Calculated properties

r2SCAN predicts that BaSrZn2O4 (Pmn21) has a density ρ of 5.947 g/cm³, a mean NN distance of 2.141 angstrom, a lattice parameter along the a axis of 3.412 angstrom, a lattice parameter b of 5.882 angstrom, a cell length c of 11.68 angstrom and an average distance from Sr to its 7 nearest neighbors of 2.661 angstrom. r2SCAN gives In5P3SO2 (Pmm2) a density ρ of 4.485 g/cm³, a mean NN distance of 2.288 angstrom, a lattice parameter along the a axis of 3.905 angstrom, a lattice parameter b of 12.29 angstrom, a cell length c of 5.642 angstrom and an average distance from P to its 4 nearest neighbors of 2.525 angstrom.